First-principles data

| Crystal | Symmetry | System | Theory | Remark | γ_surf [J/m^2] |
|---|---|---|---|---|---|
| LiMgPdSn-type TiFeCoSn (110) surface | - | d_slab = 8.5 Å | PBEsol | doubtful | 1.9 |
| BaNiCu2 | R3m | (11-20) surface, 10.4 Å film | r2SCAN | - | 0.9 |
| Y2ZrRh3 | P-3m1 | (10-10) surface, 8.2 Å film | r2SCAN | - | 1.4 |
| In4PSb3 (11-20) surface | R3m | d_slab = 6.7 Å | r2SCAN | - | 0.5 |
| Au2Sb (11-20) surface | P63/mmc | d_slab = 10.4 Å | MS-PBEl | doubtful: it includes the strain energy of another functional's geometry | 0.8 |
| Ru2Ir | P-3m1 | (10-10) surface, 4.7 Å film | MACE-MPA-0 (machine-learned potential) | - | 2.7 |
| BaTa2O6 | P-31m | (11-20) surface, 5.3 Å film | BEEF-vdW | doubtful: it includes the strain energy of another functional's geometry | 0.6 |
| CaAl2Se4 (100) surface | I422 | d_slab = 14.9 Å | WC | doubtful: it includes the strain energy of another functional's geometry | 0.2 |
| MgZn3O4 (100) surface | Cmcm | d_slab = 7.8 Å | HSE06 | doubtful: it includes the strain energy of another functional's geometry | 3.1 |
| Ti6CSb2 (111) surface | Fm-3m | d_slab = 4.8 Å | r2SCAN | - | 1.5 |
| Sr2HgAsSb (100) surface | Cmc21 | d_slab = 9.2 Å | HSE06 | - | 0.6 |
| RuB (110) surface | I41md | d_slab = 7.0 Å | r2SCAN+rVV10 | doubtful: it includes the strain energy of another functional's geometry | 3.2 |
| Mg2LaPd (010) surface | Cmcm | d_slab = 10.4 Å | optB88-vdW | doubtful: it includes the strain energy of another functional's geometry | 1.0 |
| YHfN2 (11-20) surface | R-3m | d_slab = 9.8 Å | optB88-vdW | doubtful: it includes the strain energy of another functional's geometry | 2.8 |
| Ta3Ag2 | I4/mmm | (110) surface, 7.1 Å film | PET-MAD-S 1.6 (machine-learned potential) | - | 2.1 |
| Zr6PdSe2 (10-10) surface | P-62m | d_slab = 19.3 Å | PET-MAD-S 1.6 (machine-learned potential) | - | 1.2 |